Crystal	Case	Functional	Remark	Solution energy (from the free gas, negative if bound) [eV]	Zero-point correction to the solution energy [eV]
vitreous SiO2	one CO2 molecule, lowest-energy solute site in one amorphous cell, centred 2.8 Å from the nearest atom of the solute-free host, minimum solute–host separation r(C–O) = 2.84 Å	r2SCAN+rVV10	not checked against measurements; a learned potential made the glass	-0.47	0.02